- TiZrHf$_2$O$_8$ [Cmm2, orthorhombic]: GLLB-SC theoretical energy band gap 4.86 eV
- ZnIr$_2$La$_2$ [Immm, orthorhombic]: HSE06 theoretical energy band gap 0.00 eV
- cubic BN, ε = -1.5% along [111], all other strain components zero: non-SCC DFTB (tight binding) theoretical energy band gap 8.89 eV; vs measured: unstrained BN (cubic, F-43m): band gap = 6.5 eV (300 K)
- LaLiTe$_2$ [P3m1, trigonal], at the lattice parameters of LiYTe$_2$: TM theoretical energy band gap 1.20 eV
- Ta2Mn3Be [R-3m]: LDA theoretical energy band gap 0.00 eV
- TlRbI$_2$ [R3m, rhombohedral]: DD-r2SCANH theoretical energy band gap 4.72 eV
- Ga$_7$P$_2$As$_4$Sb [R3m, rhombohedral], at the lattice parameters of In$_7$P$_2$As$_4$Sb: AM05 theoretical energy band gap 0.00 eV
- Ga$_3$In$_3$SSe$_5$ [Cm, monoclinic]: HSE06+D3(BJ) theoretical energy band gap 1.49 eV